Simulation summary

LDA run on Au2 Cu1 [I4/mmm], cadmium incorporated on the gold sublattice, 1 in 18 (remark: doubtful: the cells may differ in a second way, such as a distortion that only some of them made, so their differences needn't come from the stated change) finished: N(E) within ~0.4 eV of E_F = 0.286 states/eV per atom
PET-OMAD-S (machine-learned potential) run on As4 Ga5 N1 [Imm2] finished: K_0 = 75 GPa
HSE06 run on AgAlSe2 [P3m1], (11-20) surface, 7.4 Å film finished: surface energy σ = -0.1 J m-2
SevenNet-l3i5 (machine-learned potential) run on Ge3 Ir7 Ni1 Sn1 [Cm] finished: volume = 15 Å³ per atom
SevenNet-0 (machine-learned potential) run on ordered OsSi0.75Ge0.25 [R3] finished: ΔE_f = -0.3 eV per atom
r²SCAN+rVV10 run on TaCo2Al5 [I4/mmm], neutral Co vacancy, 40-atom cell finished: N(E) within ~0.4 eV of E_F = 0.280 states/eV per atom
HSE12s run on MgLaNi2Ga2 [P-3m1], (11-20) surface, 8.4 Å film finished: computed band gap = 0.0 eV
rVV10 run on ordered Hf0.5Zr0.25Ti0.25Se2 [P1], chlorine incorporated on the selenium sublattice (site 4 of 8), 1 in 16 (remark: doubtful: it relaxed to a cell whose proportions differ from the given one's by over 8%) finished: substitution energy E_sub = -0.8 eV